Computed values

formula, space group, system, theory, energy relative to the unstrained cell [meV/atom], "mean in-plane stress, positive in tension [GPa]"
Hf2InN, P63/mmc, +3% biaxial strain in the (11-20) plane, PET-MAD-S 1.6 (machine-learned potential), 22.33, 6.739
monoclinic ordered Ba0.2Ca0.8Te, No. 12, -3% (001) biaxial strain, DFT-r2SCAN, 16.01, -2.557